We ran DFT-PBEsol on CrFe (P4/mmm, #123) (m/n superlattice, m = 3, n = 3) and found that its bulk resistivity × MFP, directional mean is 9.742 10⁻¹⁶ Ω m², its (ρλ)_ab is 8.697 10⁻¹⁶ Ω m² and its ρ_0λ along c is 12.82 10⁻¹⁶ Ω m².